First-principles data

| compound | space group | system | theory | remark | result |
|---|---|---|---|---|---|
| Sn<sub>5</sub>Se<sub>6</sub> | C2/m | - | PBEsol | - | DOS near E<sub>F</sub> (about ±0.4 eV) 0.411 states/eV per atom |
| Ta<sub>11</sub>W | Cmmm | +4.5% biaxial strain in the (001) plane, other dimensions held | BEEF-vdW | - | DOS near E<sub>F</sub> (about ±0.4 eV) 1.359 states/eV per atom |
| BaPbTiNbO6 | I4/mmm | - | PBEsol | - | DOS near E<sub>F</sub> (about ±0.4 eV) 0.231 states/eV per atom |
| TaCoSe<sub>5</sub> | Cmcm | +2.25% uniaxial strain along [100] | rVV10 | - | DOS near E<sub>F</sub> (about ±0.4 eV) 0.767 states/eV per atom; energy difference ΔE with respect to the unstrained lattice 3.603 meV atom⁻¹; uniaxial tensile stress (negative in compression) 2.271 GPa |
| WSn<sub>4</sub>S<sub>8</sub>Se<sub>2</sub> | P3m1 | - | LDA | - | DOS near E<sub>F</sub> (about ±0.4 eV) 0.170 states/eV per atom |
| Zr<sub>2</sub>WTiTe<sub>8</sub> | C2/m | - | r²SCAN+rVV10 | - | DOS near E<sub>F</sub> (about ±0.4 eV) 0.524 states/eV per atom |
| Nb<sub>10</sub>Pb<sub>7</sub> | P-31m | -2.4% biaxial strain in the (0001) plane | HISS | - | DOS near E<sub>F</sub> (about ±0.4 eV) 0.453 states/eV per atom; energy difference ΔE with respect to the unstrained lattice 18.22 meV atom⁻¹; average of the two in-plane principal stresses (tension taken as positive) -5.810 GPa |
| SrIrRhO6 | P-31c | - | LDA | - | DOS near E<sub>F</sub> (about ±0.4 eV) 0.734 states/eV per atom; spin polarization P close to the Fermi level 6.74 %; largest single-site spin moment (m<sub>max</sub>) 0.564 Bohr magnetons |
| Hf3Pd4Si4 | Immm | - | rVV10 | doubtful: the average over energy may be far from the value at the Fermi level itself, and can even change the other way | DOS near E<sub>F</sub> (about ±0.4 eV) 0.342 states/eV per atom |
| Sc6ZnS2 | P-62c | - | OFR2 | - | DOS near E<sub>F</sub> (about ±0.4 eV) 1.043 states/eV per atom |
| Mg<sub>3</sub>WPt<sub>12</sub> | P4/mmm | - | LDA | - | DOS near E<sub>F</sub> (about ±0.4 eV) 0.683 states/eV per atom |
| AgPS | Pnma | at 0.5 GPa | PBEsol | - | DOS near E<sub>F</sub> (about ±0.4 eV) 0.069 states/eV per atom |
| In<sub>6</sub>AlN<sub>5</sub>Sb<sub>2</sub> | R3m | - | GAM | - | DOS near E<sub>F</sub> (about ±0.4 eV) 0.192 states/eV per atom |
| Pd<sub>6</sub>AuCu<sub>2</sub>Sn<sub>3</sub> | Pmmm | -2.25% biaxial strain in the (010) plane, other dimensions held | BEEF-vdW | - | DOS near E<sub>F</sub> (about ±0.4 eV) 0.457 states/eV per atom; energy difference ΔE with respect to the unstrained lattice 15.21 meV atom⁻¹; average of the two in-plane principal stresses (tension taken as positive) -6.757 GPa |
| CaPdGa | P21/c | - | HSE06 | - | DOS near E<sub>F</sub> (about ±0.4 eV) 0.309 states/eV per atom |
| TaS2 | P21/c | - | r2SCAN | - | DOS near E<sub>F</sub> (about ±0.4 eV) 0.294 states/eV per atom |